Simulation summary

Q: What does MACE-MPA-0 (machine-learned potential) give for ordered W0.5Mo0.5Ge0.25Si1.75 (P4mm)?
A: The shear modulus (Hill average) is 180.4 GPa, the Young's modulus (Hill average) is 439.3 GPa, the elastic constant C11 is 490.9 GPa, the elastic constant C12 is 179.2 GPa, the elastic constant C13 is 119.4 GPa and the elastic constant C33 is 516.4 GPa.

Q: What does GGA-PBEsol give for NaLiTeO4 (I-4)?
A: The shear modulus (Hill average) is 7.46 GPa, the Young's modulus (Hill average) is 20.48 GPa, the elastic constant C11 is 42.66 GPa, the elastic constant C12 is 25.65 GPa and the elastic constant C13 is 24.28 GPa.

Task: estimate the GGA-PBEsol result for Mg3ZnGe2O8 (P-3m1).
Answer: shear modulus (Hill average) 46.08 GPa, Young's modulus (Hill average) 122.5 GPa, elastic constant C11 162.4 GPa, elastic constant C12 97.27 GPa and elastic constant C13 64.81 GPa

Q: What does SevenNet-l3i5 (machine-learned potential) give for YLuSi2O7 (C2)?
A: The shear modulus (Hill average) is 62.14 GPa, the Young's modulus (Hill average) is 163.1 GPa, the highest zone-centre vibration of the computed cell is 1045 cm⁻¹, the energy of mixing from Y2Si2O7 and Lu2Si2O7 in the C2/m structure is -0.448 meV/atom, the Poisson's ratio (Hill average) is 0.312 and the longitudinal speed of sound in a polycrystal is 6.745 km/s.

Task: estimate the GGA-PBEsol result for Ti2Ru3Ga (P4/mmm).
Answer: shear modulus (Hill average) 110.0 GPa, Young's modulus (Hill average) 285.1 GPa, elastic constant C11 414.3 GPa, elastic constant C12 140.1 GPa, elastic constant C13 145.4 GPa and elastic constant C33 408.6 GPa

Task: estimate the PET-OMAD-S (machine-learned potential) result for Mo3TiC2Sn2 (P3m1).
Answer: shear modulus (Hill average) 65.22 GPa, Young's modulus (Hill average) 172.4 GPa, elastic constant C11 239.8 GPa, elastic constant C12 115.1 GPa, elastic constant C13 126.3 GPa and elastic constant C33 237.5 GPa

Task: estimate the GFN1-xTB (tight binding) result for ordered Sn0.3Si0.7 (R3m).
Answer: shear modulus (Hill average) 27.36 GPa, Young's modulus (Hill average) 72.10 GPa, elastic constant C11 99.50 GPa, elastic constant C12 41.86 GPa, elastic constant C13 45.76 GPa and elastic constant C33 132.9 GPa

Task: estimate the PET-MAD-S 1.6 (machine-learned potential) result for ordered In0.8Ga0.2P0.2Sb0.8 (R3m).
Answer: shear modulus (Hill average) 22.77 GPa, Young's modulus (Hill average) 58.74 GPa, elastic constant C11 79.51 GPa, elastic constant C12 30.15 GPa, elastic constant C13 27.46 GPa and elastic constant C33 91.08 GPa

Task: estimate the MACE-MPA-0 (machine-learned potential) result for RbLi2ScAs2 (P-3m1).
Answer: shear modulus (Hill average) 19.93 GPa, Young's modulus (Hill average) 50.07 GPa, elastic constant C11 81.18 GPa, elastic constant C12 28.70 GPa, elastic constant C13 17.86 GPa and elastic constant C33 39.76 GPa

Q: What does PET-MAD-S 1.6 (machine-learned potential) give for In2Ga4AlAsSb6 (Cm)?
A: The shear modulus (Hill average) is 27.36 GPa, the Young's modulus (Hill average) is 69.11 GPa, the highest zone-centre vibration of the computed cell is 317.6 cm⁻¹, the energy of mixing from Ga6AlAsSb6 and In6AlAsSb6 in the Imm2 structure is 7.757 meV/atom, the Poisson's ratio (Hill average) is 0.263 and the Vickers hardness (empirical estimate) is 4.132 GPa.

Task: estimate the PET-OMat-S (machine-learned potential) result for Ti5WGa2 (I4/mmm).
Answer: shear modulus (Hill average) 47.14 GPa, Young's modulus (Hill average) 125.8 GPa, elastic constant C11 231.2 GPa, elastic constant C12 59.89 GPa, elastic constant C13 95.25 GPa and elastic constant C33 179.8 GPa

Task: estimate the PET-OMat-S (machine-learned potential) result for Zr3Ir6Fe2Co (C2/m).
Answer: shear modulus (Hill average) 106.7 GPa, Young's modulus (Hill average) 274.8 GPa, highest zone-centre vibration of the computed cell 238.6 cm⁻¹, energy of mixing from ZrIr2Co and ZrIr2Fe in the P4/mmm structure 1.443 meV/atom, Poisson's ratio (Hill average) 0.287 and longitudinal speed of sound in a polycrystal 4.921 km/s

Task: estimate the GGA-PBEsol result for SnPbInI7 (Cm).
Answer: shear modulus (Hill average) 8.14 GPa, Young's modulus (Hill average) 20.16 GPa, Poisson's ratio (Hill average) 0.238, longitudinal speed of sound in a polycrystal 2.009 km/s and transverse speed of sound in a polycrystal 1.178 km/s

Q: What does GGA-PBEsol give for BaSr2S3 (P-3m1)?
A: The shear modulus (Hill average) is 30.97 GPa, the Young's modulus (Hill average) is 77.15 GPa, the elastic constant C11 is 88.55 GPa, the elastic constant C12 is 26.79 GPa and the elastic constant C13 is 35.47 GPa.

Task: estimate the GGA-PBEsol result for beryllium selenate (BeSeO4) (I-4).
Answer: shear modulus (Hill average) 25.74 GPa, Young's modulus (Hill average) 59.97 GPa, elastic constant C11 68.29 GPa, elastic constant C12 -11.43 GPa and elastic constant C13 25.36 GPa

Q: What does PET-OMAD-S (machine-learned potential) give for Cu2La2Sb2N (I4/mmm)?
A: The shear modulus (Hill average) is 14.16 GPa, the Young's modulus (Hill average) is 39.85 GPa, the elastic constant C11 is 98.35 GPa, the elastic constant C12 is 96.19 GPa, the elastic constant C13 is 34.86 GPa and the elastic constant C33 is 122.7 GPa.

Task: estimate the PET-OMAD-S (machine-learned potential) result for ordered Cd0.5Hg0.25Zn0.25Te (Amm2).
Answer: shear modulus (Hill average) 15.09 GPa, Young's modulus (Hill average) 40.46 GPa, Poisson's ratio (Hill average) 0.341, longitudinal speed of sound in a polycrystal 3.134 km/s, transverse speed of sound in a polycrystal 1.541 km/s and elastic Debye temperature 161.1 K

Q: What does PET-OMAD-S (machine-learned potential) give for WMo2Re (P4/mmm)?
A: The shear modulus (Hill average) is 105.8 GPa, the Young's modulus (Hill average) is 283.5 GPa, the elastic constant C11 is 426.9 GPa, the elastic constant C12 is 230.3 GPa, the elastic constant C13 is 226.9 GPa and the elastic constant C33 is 429.0 GPa.

Task: estimate the MACE-MPA-0 (machine-learned potential) result for Rb3Cr3Se5S (Cm).
Answer: shear modulus (Hill average) 24.58 GPa, Young's modulus (Hill average) 62.29 GPa, highest zone-centre vibration of the computed cell 258.5 cm⁻¹, energy of mixing from RbCrSe2 and RbCrS2 in the R3m structure 3.346 meV/atom, Poisson's ratio (Hill average) 0.267 and longitudinal speed of sound in a polycrystal 4.054 km/s

Q: What does MACE-MPA-0 (machine-learned potential) give for CsB2NbO6 (R-3m)?
A: The shear modulus (Hill average) is 36.03 GPa, the Young's modulus (Hill average) is 90.16 GPa, the Poisson's ratio (Hill average) is 0.251, the longitudinal speed of sound in a polycrystal is 5.320 km/s, the transverse speed of sound in a polycrystal is 3.066 km/s and the elastic Debye temperature is 412.1 K.

Task: estimate the PET-OMAD-S+D3(BJ) (machine-learned potential) result for BeZnCd4S6 (Cm).
Answer: shear modulus (Hill average) 23.36 GPa, Young's modulus (Hill average) 63.24 GPa, highest zone-centre vibration of the computed cell 531.0 cm⁻¹, energy of mixing from BeCd2S3 and ZnCd2S3 in the Cmc21 structure 3.263 meV/atom, Poisson's ratio (Hill average) 0.353 and longitudinal speed of sound in a polycrystal 4.668 km/s

Task: estimate the PET-OMat-S (machine-learned potential) result for HfTaO4 (I41md).
Answer: shear modulus (Hill average) 87.92 GPa, Young's modulus (Hill average) 233.6 GPa, elastic constant C11 448.8 GPa, elastic constant C12 51.81 GPa, elastic constant C13 170.2 GPa and elastic constant C33 360.0 GPa

Q: What does PET-OMat-S (machine-learned potential) give for AuAgIn (P4/nmm)?
A: The shear modulus (Hill average) is 7.72 GPa, the Young's modulus (Hill average) is 22.32 GPa, the elastic constant C11 is 65.98 GPa, the elastic constant C12 is 60.91 GPa, the elastic constant C13 is 63.47 GPa and the elastic constant C33 is 160.5 GPa.

Task: estimate the PET-MAD-S 1.6 (machine-learned potential) result for ordered HgSn0.5Ge0.5P2 (I-4).
Answer: shear modulus (Hill average) 31.42 GPa, Young's modulus (Hill average) 81.52 GPa, elastic constant C11 94.51 GPa, elastic constant C12 54.41 GPa, elastic constant C13 53.85 GPa and elastic constant C33 90.36 GPa